{"compound": "Co2Ni3", "space_group": "I4/mmm", "method": "PET-OMat-S (machine-learned potential)", "Voigt–Reuss–Hill shear modulus [GPa]": 96.93, "E_Hill [GPa]": 249.1, "isotropic Poisson ratio (VRH)": 0.285, "longitudinal wave velocity of the polycrystalline aggregate [km s⁻¹]": 5.970, "polycrystalline transverse sound velocity [km s⁻¹]": 3.274, "elastic-constant Debye temperature TD [K]": 491.7, "experiment": "Co0.4Ni0.6 (alloy, Fm-3m): Young's modulus = 199.07 GPa (film, electrodeposited)"}
{"compound": "Cd1 Se1 Te4 Zn4", "space_group": "Imm2", "method": "PET-OMat-S (machine-learned potential)", "Voigt–Reuss–Hill shear modulus [GPa]": 19.99, "E_Hill [GPa]": 51.85, "isotropic Poisson ratio (VRH)": 0.297, "longitudinal wave velocity of the polycrystalline aggregate [km s⁻¹]": 3.575, "polycrystalline transverse sound velocity [km s⁻¹]": 1.922, "elastic-constant Debye temperature TD [K]": 206.6}
{"compound": "As3 Be2 P1 Si2", "space_group": "Pm", "method": "DFT-r2SCAN", "Voigt–Reuss–Hill shear modulus [GPa]": 63.07, "E_Hill [GPa]": 151.1, "mixing enthalpy with respect to Pmn21 BeSiP₂ and Pmn21 BeSiAs₂ [meV/atom]": 2.032, "isotropic Poisson ratio (VRH)": 0.198, "longitudinal wave velocity of the polycrystalline aggregate [km s⁻¹]": 6.725, "polycrystalline transverse sound velocity [km s⁻¹]": 4.128}
{"compound": "CoNi4Ag3", "space_group": "Cmmm", "method": "EAM (force field)", "Voigt–Reuss–Hill shear modulus [GPa]": 34.73, "E_Hill [GPa]": 95.60, "ω_max(Γ) of the simulation cell [cm^-1]": 238.4, "isotropic Poisson ratio (VRH)": 0.376, "longitudinal wave velocity of the polycrystalline aggregate [km s⁻¹]": 4.333, "polycrystalline transverse sound velocity [km s⁻¹]": 1.929}
{"compound": "Co2 Ge6 Ir3 Rh1 Sr3", "space_group": "F222", "method": "MACE-MPA-0 (machine-learned potential)", "Voigt–Reuss–Hill shear modulus [GPa]": 45.56, "E_Hill [GPa]": 114.0, "ω_max(Γ) of the simulation cell [cm^-1]": 224.0, "mixing enthalpy with respect to I4̄m2 SrRhIrGe₂ and I4̄m2 SrCoIrGe₂ [meV/atom]": -2.786, "isotropic Poisson ratio (VRH)": 0.251, "longitudinal wave velocity of the polycrystalline aggregate [km s⁻¹]": 3.983}
{"compound": "MgCuAs", "space_group": "P3m1", "method": "PET-OMat-S (machine-learned potential)", "Voigt–Reuss–Hill shear modulus [GPa]": 19.69, "E_Hill [GPa]": 52.89, "c11 [GPa]": 128.3, "c12 [GPa]": 59.66, "c13 [GPa]": 21.78, "c33 [GPa]": 75.02}
{"compound": "N1 Ti4", "space_group": "Pm3̄m", "method": "PET-OMAD-S (machine-learned potential)", "Voigt–Reuss–Hill shear modulus [GPa]": 63.81, "E_Hill [GPa]": 167.9, "c11 [GPa]": 215.7, "c12 [GPa]": 120.0, "c44 [GPa]": 77.39, "isotropic Poisson ratio (VRH)": 0.316}
{"compound": "RaCa2Sb2", "space_group": "P-3m1", "method": "PET-MAD-S 1.6 (machine-learned potential)", "Voigt–Reuss–Hill shear modulus [GPa]": 16.87, "E_Hill [GPa]": 43.09, "c11 [GPa]": 54.80, "c12 [GPa]": 24.91, "c13 [GPa]": 21.66, "c33 [GPa]": 46.04}
{"compound": "Pb2SiGe7", "space_group": "Imm2", "method": "PET-OMAD-S (machine-learned potential)", "Voigt–Reuss–Hill shear modulus [GPa]": 27.48, "E_Hill [GPa]": 70.34, "ω_max(Γ) of the simulation cell [cm^-1]": 360.8, "mixing enthalpy with respect to Imm2 PbSi₄ and Imm2 PbGe₄ [meV/atom]": -0.732, "isotropic Poisson ratio (VRH)": 0.280, "longitudinal wave velocity of the polycrystalline aggregate [km s⁻¹]": 3.819}
{"compound": "Nb4Cr4Sn", "space_group": "Imm2", "method": "PET-OMat-S (machine-learned potential)", "Voigt–Reuss–Hill shear modulus [GPa]": 56.66, "E_Hill [GPa]": 153.2, "ω_max(Γ) of the simulation cell [cm^-1]": 295.7, "mixing enthalpy with respect to I4/mmm Nb₈Sn and I4/mmm Cr₈Sn [meV/atom]": 56.33, "isotropic Poisson ratio (VRH)": 0.352, "longitudinal wave velocity of the polycrystalline aggregate [km s⁻¹]": 5.508}
{"compound": "As3 In5 P2", "space_group": "C2", "method": "DFT-PBEsol", "Voigt–Reuss–Hill shear modulus [GPa]": 28.26, "E_Hill [GPa]": 73.17, "isotropic Poisson ratio (VRH)": 0.294, "empirical Vickers hardness estimate [GPa]": 4.268, "longitudinal wave velocity of the polycrystalline aggregate [km s⁻¹]": 4.284, "polycrystalline transverse sound velocity [km s⁻¹]": 2.312}
{"compound": "Ge3 Mg4 N8 Sn1", "space_group": "P1", "method": "PET-OMAD-S (machine-learned potential)", "Voigt–Reuss–Hill shear modulus [GPa]": 76.61, "E_Hill [GPa]": 195.1, "ω_max(Γ) of the simulation cell [cm^-1]": 735.7, "mixing enthalpy with respect to Pna21 MgGeN₂ and Pna21 MgSnN₂ [meV/atom]": 9.334, "isotropic Poisson ratio (VRH)": 0.273, "longitudinal wave velocity of the polycrystalline aggregate [km s⁻¹]": 7.304}
{"compound": "Al1 Ga3 Mg2 O8", "space_group": "R3̄m", "method": "SevenNet-l3i5 (machine-learned potential)", "Voigt–Reuss–Hill shear modulus [GPa]": 75.41, "E_Hill [GPa]": 196.4, "ω_max(Γ) of the simulation cell [cm^-1]": 662.2, "mixing enthalpy with respect to Fd3̄m MgAl₂O₄ and Fd3̄m MgGa₂O₄ [meV/atom]": 6.612, "isotropic Poisson ratio (VRH)": 0.302, "longitudinal wave velocity of the polycrystalline aggregate [km s⁻¹]": 7.567}
{"compound": "Al5 Cd1 Mn1", "space_group": "Ama2", "method": "PET-OMat-S (machine-learned potential)", "Voigt–Reuss–Hill shear modulus [GPa]": 44.88, "E_Hill [GPa]": 113.7, "ω_max(Γ) of the simulation cell [cm^-1]": 416.2, "mixing enthalpy with respect to Cmcm MnAl₆ and Cmcm MnCd₆ [meV/atom]": 85.60, "isotropic Poisson ratio (VRH)": 0.267, "longitudinal wave velocity of the polycrystalline aggregate [km s⁻¹]": 5.689}
{"compound": "Co5 Fe1 Mn2 Ni12", "space_group": "Pm", "method": "MEAM (force field)", "Voigt–Reuss–Hill shear modulus [GPa]": 83.16, "E_Hill [GPa]": 218.0, "ω_max(Γ) of the simulation cell [cm^-1]": 307.2, "mixing enthalpy with respect to P21/m MnFe₃Ni₆ and P21/m MnCo₃Ni₆ [meV/atom]": -3.563, "isotropic Poisson ratio (VRH)": 0.311, "longitudinal wave velocity of the polycrystalline aggregate [km s⁻¹]": 5.917}
{"compound": "As5 Cd6 K3 P1 Rb3", "space_group": "P31m", "method": "PET-OMat-S (machine-learned potential)", "Voigt–Reuss–Hill shear modulus [GPa]": 16.03, "E_Hill [GPa]": 39.59, "ω_max(Γ) of the simulation cell [cm^-1]": 269.7, "mixing enthalpy with respect to P3̄m1 RbKCd₂P₂ and P3̄m1 RbKCd₂As₂ [meV/atom]": 1.022, "isotropic Poisson ratio (VRH)": 0.235, "longitudinal wave velocity of the polycrystalline aggregate [km s⁻¹]": 3.335}